DFT results

Ir2 W1 (space group Cmcm, orthorhombic) was studied in r2SCAN, where its lowest intraband plasma frequency over all polarization directions equals 3.91 eV, its free-carrier plasma frequency along the direction where it is highest equals 7.07 eV, its electron mean free path–resistivity product λρ_0 equals 9.1 10⁻¹⁶ Ω m², its ρλ along the best axis equals 5.9 10⁻¹⁶ Ω m², its resistivity × electron MFP, worst axis equals 18.3 10⁻¹⁶ Ω m² and its rms Fermi velocity equals 5.42 10⁵ m/s.
Within PBEsol, B31 nickel monosilicide is found to have a lowest intraband plasma frequency over all polarization directions of 4.91 eV, a free-carrier plasma frequency along the direction where it is highest of 5.62 eV, a plasma frequency ω_p along a of 5.62 eV, an ω_p (E ∥ b) of 5.41 eV, a c-axis plasma energy ħω_p of 4.91 eV and an rms Fermi velocity of 7.15 10⁵ m/s.